Simulation summary

crystal & symmetry & theory & highest linear electro-optical (Pockels) coefficient [pm/V] & maximum n³r [pm/V] & highest n³r normalized by the relative permittivity in the field direction [pm/V] \\
\hline
Mg$_{2}$CdZn$_{2}$S$_{5}$ & I$\bar{4}$m2 & r2SCAN meta-GGA & 1.59 & 16.1 & 2.09 \\
rhombohedral BiAlO$_{3}$ & R3c & r2SCAN meta-GGA & 21.1 & 265 & 6.43 \\